PBEsol on r2SCAN+rVV10 geometries gives the layered Ruddlesden-Popper perovskite Ca<sub>2</sub>TiO<sub>4</sub> (+2% biaxially strained (001) film, P42/ncm structure, axes as in the high-symmetry RP parent cell, a ≤ b) (remark: not checked against measurements) a site-averaged aa component of the Ca Born effective charge tensor of 2.32 e, a mean Ca BEC along b of 2.32 e, a mean Z*<sub>cc</sub>(Ca) of 2.63 e, a site-averaged aa component of the Ti Born effective charge tensor of 6.78 e, a mean Ti BEC along b of 6.78 e and a mean Z*<sub>cc</sub>(Ti) of 5.27 e.

PBEsol on r2SCAN+rVV10 geometries gives CaTiO<sub>3</sub> in the perovskite structure with 1 Nb and 1 N substituting for Ti and O, respectively, per 8 f.u. (most favorable arrangement found, cell and ions relaxed, space group P1, referred to pseudo-cubic axes a ≤ b ≤ c) (remark: not checked against measurements) a site-averaged aa component of the Ca Born effective charge tensor of 2.42 e, a mean Ca BEC along b of 2.46 e, a mean Z*<sub>cc</sub>(Ca) of 2.45 e, a site-averaged aa component of the Ti Born effective charge tensor of 6.84 e, a mean Ti BEC along b of 6.77 e and a mean Z*<sub>cc</sub>(Ti) of 6.80 e.

PBEsol on r2SCAN+rVV10 geometries predicts that the 8-formula-unit CaTiO<sub>3</sub> perovskite supercell with 6 Hf substituted for Ti (one SQS realization, zero-stress geometry, s.g. P1, a ≤ b ≤ c in pseudocubic notation) (remark: not checked against measurements) has a site-averaged aa component of the Ca Born effective charge tensor of 2.37 e, a mean Ca BEC along b of 2.44 e, a mean Z*<sub>cc</sub>(Ca) of 2.47 e, a site-averaged aa component of the Hf Born effective charge tensor of 5.77 e, a mean Hf BEC along b of 5.85 e and a mean Z*<sub>cc</sub>(Hf) of 5.64 e.